Calculated properties

With PBE, we obtain for InAl2P2N (P3m1, no. 156) (remark: doubtful: the cell is unstable against strain in DFT) an elastic constant C11 of 90.34 GPa, an elastic constant C12 of 96.75 GPa, an elastic constant C13 of 50.86 GPa, an elastic constant C33 of 195.0 GPa and an elastic constant C44 of 35.23 GPa.

Calculations on Pb2TiNbO6 (P4/mmm, no. 123) with PBEsol yield a mass per unit volume of 8.556 g/cc, an average nearest-neighbor distance of 2.130 Å, a unit-cell parameter a of 3.984 Å, a lattice parameter c of 7.963 Å and an average Pb-site bond length (12 nearest neighbors) of 2.819 Å.

Calculations on ordered Sn0.5Si0.5O2 (Pmn21, no. 31) with rigid-ion Morse (force field) yield an atomic volume of 10.1 Å³ per atom.

With SevenNet-0 (machine-learned potential), we obtain for LaYCr2O6 (P4/mmm, no. 123) (remark: not the ground state) an incompressibility of 189 GPa.